{"formula": "AuRb2CsF4", "sg": "No. 44", "xc": "SG4", "theoretical E_gap [eV]": 1.1}
{"formula": "Hf2ZrCaO7", "sg": "No. 5", "xc": "r2SCAN", "average volume per atom [Å3/atom]": 15}